## IrRh2Pt [R-3m], (11-20) surface, 5.4 Å film
vdW-DF-cx results
density of states within about 0.2 eV of the Fermi energy: 1.948 states/eV per atom

## CaLaCo4P4 [P4/mmm, No. 123]
rMS-RPBEl results
density of states within about 0.2 eV of the Fermi energy: 0.513 states/eV per atom
spin polarisation in the vicinity of the Fermi level: 18.63 %
maximum atom-resolved spin moment: 0.666 Bohr magnetons

## FeCoPt2 [I4/mmm]
PBEsol+SOC results
density of states within about 0.2 eV of the Fermi energy: 0.757 states/eV per atom
maximum atom-resolved spin moment: 2.931 Bohr magnetons
largest single-atom μ_orb (magnitude): 0.084 Bohr magnetons

## PtNiCu2Al6 [Cm]
PBEsol results
density of states within about 0.2 eV of the Fermi energy: 0.196 states/eV per atom
G_VRH: 80.45 GPa
VRH Young's modulus: 200.9 GPa
Voigt-Reuss-Hill Poisson ratio ν_VRH: 0.249
aggregate compressional wave velocity VP: 6.254 km/s
transverse elastic wave velocity in the polycrystal: 3.617 km/s